Compound & Case & Method & Remark & ε(+1/0) − E_VBM, InP [eV] \\
\hline
a P vacancy with added H near the interface of Al2O3 on In-terminated InP(001) & 2.0 Å into the InP from interface 1, the upper cation-terminated (001) face of InP against Al2O3 & DFT-HSE06 & one site in one model; a metastable level; includes a wider rearrangement of the stack; this method missed its lab check & 0.04 \\